Calculated properties

compound	space group	case	functional	result
orthorhombic LaTaO₄	-	under biaxial strain of -3% in the (100) plane	HSE06	d_max from La to its first coordination shell 2.853 Å; εzz (z normal to the (100) plane) 1.514 %
LaMn₂Ge₂N	Cmmm	under biaxial strain of +2% in the (001) plane	GGA-PBEsol	d_max from La to its first coordination shell 3.402 Å; εzz (z normal to the (001) plane) -1.259 %
intermetallic MgLa₂	Cmcm	under biaxial strain of -1% in the (001) plane	r²SCAN	d_max from La to its first coordination shell 4.188 Å; εzz (z normal to the (001) plane) 0.581 %
La6AsP3Se2	C2	+0.8% biaxial strain in the (100) plane	r²SCAN	d_max from La to its first coordination shell 3.141 Å; εzz (z normal to the (100) plane) -0.722 %